[VASP (HSE06 single points, Freysoldt)] threefold-coordinated oxygen vacancy next to two Sn atoms in polar HfO2 at Δμ(O) = −4.5 eV: thermodynamic trap depth for the first electron = 3.22 eV, optical ionisation energy of the first captured electron = 4.85 eV, EB = 0.464 eV